Computed values

crystal	space group	theory	computed band gap [eV]
Au$_{2}$ZnSb	#160	DFT-HSE06	0.0